Simulation summary

We ran rev-vdW-DF2 on HCOOH adsorbed on the (0001) face of ruthenium already covered with 1.3 cyclopentadienyl ligands per square nanometer (1.59 nm² cell) and found that its d(O_ads–Ru_surf), shortest is 2.19 Å, its longest O-C bond length in the adsorbate is 1.31 Å, its carbon–hydrogen bond length in the adsorbate is 1.10 Å and its oxygen–hydrogen bond length in the adsorbate is 1.04 Å.